Computed values

1. monoclinic HfO2 (P21/c), Sn on Hf's site next to W on Hf's site, charge +1, spin 1/2, about C1 symmetry, nucleus: Hf with 7 O at 2.03 to 2.23 Å, 3.43 Å from the atom with the most spin: r2SCAN on HSE06 geometries (remark: hardly checked against measurements for such a metal; the isotropic part lacks core polarization) ¹⁷⁷Hf isotropic hyperfine parameter a_iso 26.6 MHz, ¹⁷⁷Hf dipolar HFC A_dip (A∥ = A_iso + 2A_dip) 0.88 MHz